At the r2SCAN+U level, CuBe4O5 [P-4m2] shows a bulk modulus B_0 of 212 GPa.
According to DFT (PBEsol), Zr3Nb2Os3 [P63/mcm] has a bulk modulus B_0 of 199 GPa.
At the r2SCAN+rVV10 level, Ca2Pr3As4Br [R-3m] shows a bulk modulus B_0 of 54 GPa.
According to r2SCAN meta-GGA, LaCuOS [P4/nmm] has a bulk modulus B_0 of 91 GPa.